{"compound": "BiTlF6", "space_group": "R-3", "system": "Sb substituting for Bi, 1 in 4", "method": "PBEsol", "remark": "doubtful: it relaxed to a cell whose proportions differ from the given one's by over 8%", "substitution energy E_sub [eV]": 0.3}
{"compound": "Cu3AsSe4", "space_group": "I-42m", "system": "Te substituting for Se, 1 in 16", "method": "PET-MAD-S 1.6 (machine-learned potential)", "substitution energy E_sub [eV]": 0.3}
{"compound": "WMo₃S₄Te₄", "space_group": "#187", "system": "Br replacing S (next to 3 Mo), substitution level 1/16", "method": "rVV10", "substitution energy E_sub [eV]": 1.0}
{"compound": "Sr2RuCo3Ge4", "space_group": "C222", "system": "Ir substituting for Co (site 2 of 3), 1 in 9", "method": "r2SCAN+rVV10", "remark": "doubtful: it includes the strain energy of another functional's geometry", "substitution energy E_sub [eV]": -0.9}